Computed values

Substitutional Sc on the Al site (Sc_Al) in Al₇BN₈ (Cm) (chemically ordered alloy, 4b site, 4 N neighbors, mean bond length 1.90 Å) was studied in DFT-r2SCAN (remark: this charge state isn't settled), where its distance from the Sc atom to its nearest neighbour, N (charge +3) equals 2.00 Å and its displacement of the Sc atom from the lattice site (charge +3) equals 0.94 Å.